Computed values

According to r²SCAN, a randomly mixed alloy of Sr3VPO8 [R-3m] has a formation energy of -3.1 eV atom⁻¹.